DFT results

| Compound | Symmetry | System | Method | κ_lat [W m-1 K-1] | Lattice thermal conductivity without isotope scattering [W m-1 K-1] | Phonon thermal conductivity κph in grains of size 100 nm [W m-1 K-1] | Lattice thermal diffusivity (D_lat) [mm²/s] | Isochoric heat capacity Cv [MJ/(m³ K)] | Heat-capacity-weighted anharmonic phonon linewidth as a percentage of frequency |
|---|---|---|---|---|---|---|---|---|---|
| MnAs2O6 | P-31m | T/K = 600 | r2SCAN+U | 6.8 | 6.8 | 5.6 | 1.9 | 3.55 | 2.3 |